First-principles data

* barium aluminum tantalate [Fm$\bar{3}$m], initial space group R$\bar{3}$: r²SCAN+D3(BJ) energy relative to the Fm-3m structure 0.01 meV/atom, Poisson's ratio (Hill average) 0.250, longitudinal speed of sound in a polycrystal 6.549 km/s, transverse speed of sound in a polycrystal 3.782 km/s, elastic Debye temperature 537.7 K
* Cu$_{3}$Pt [Pm$\bar{3}$m]: r²SCAN volume 12.5 Å³/atom
* SbBiSe$_{2}$Te [R3m]: DFT-LDA (remark: doubtful: it includes the strain energy of another functional's geometry) energy of formation -0.24 eV/atom
* SnTaBa$_{2}$O$_{6}$ [P4/mmm], +3.6% (001) biaxial strain, out-of-plane dimension fixed: SevenNet-l3i5 (machine-learned potential) energy relative to the unstrained cell 31.81 meV/atom, mean in-plane stress, positive in tension 8.820 GPa
* PdNi7Si8 [Cm], -2% biaxial strain in the (001) plane: GGA-PBEsol lattice constant a 10.15 Å, lattice constant b 6.572 Å, lattice constant c 7.650 Å, density 6.440 g/cm³, mean distance to the nearest neighbour 2.269 Å, shortest distance from Ni to its first shell of neighbours 2.237 Å
* Au$_{2}$YP$_{2}$ [I4/mmm], in the unit cell of YNi$_{2}$P$_{2}$: GGA-PBE density of states within about 0.2 eV of the Fermi level 0.371 states/eV per atom, Drude plasma energy (mean over directions) 6.362 eV, Drude plasma energy (in the basal plane) 5.596 eV, Drude plasma energy (along c) 7.669 eV, resistivity times mean free path, ρλ (mean over directions) 9.906 10⁻¹⁶ Ω m², resistivity times mean free path, ρλ (in the basal plane) 12.73 10⁻¹⁶ Ω m²
* AlCu$_{6}$Ge [Pmm2]: PET-OMAD-S (machine-learned potential) bulk modulus 132 GPa
* Ta5As6 [P63/mcm]: PW91 density of states within about 0.4 eV of the Fermi level 0.495 states/eV per atom
* LaH2F [P6/mmm], -0.8% uniaxial strain along [11-20]: r²SCAN calculated smallest direct gap 2.836 eV
* MoTaHfC$_{3}$ [P$\bar{3}$m1], ordered, space group P$\bar{3}$m1, 0% unlike pairs: r²SCAN energy of formation -0.61 eV/atom
* ordered Sn$_{0.5}$Ge$_{0.5}$Si$_{2}$N$_{4}$ [Pm], biaxial ε$_{∥}$ = +0.5%, (001) plane: HSE06@PBE calculated smallest direct gap 4.186 eV
* Mg2SnCdS4 [P4/mmm]: GGA-PBEsol density of states within about 0.2 eV of the Fermi level 0.082 states/eV per atom